First-principles data

compound; space group; theory; result
MgZn₄Te₅; I4̄; HSE; calculated band gap 2.4 eV
KRb₃Sr₄Bi₂As₂; Imm2; r2SCAN+SOC; mean electron mass 0.21 m_e